DFT results

Ni3PtTe8 in C2/m, no. 12 was studied in r2SCAN+rVV10, where its Ni 3d contribution to N(E_F) in states per eV per Ni atom equals 0.64, its Pt 5d contribution to N(E_F) in states per eV per Pt atom equals 0.22, its Te 5s contribution to N(E_F) in states per eV per Te atom equals 0.030 and its Te 5p contribution to N(E_F) in states per eV per Te atom equals 0.44.
Within DFT-r2SCAN, TiRhGe in Pnma is found to have a Ti 3d contribution to N(E_F) in states per eV per Ti atom of 1.36, a Rh 4d contribution to N(E_F) in states per eV per Rh atom of 0.66, a Ge 4s contribution to N(E_F) in states per eV per Ge atom of 0.011 and a Ge 4p contribution to N(E_F) in states per eV per Ge atom of 0.25.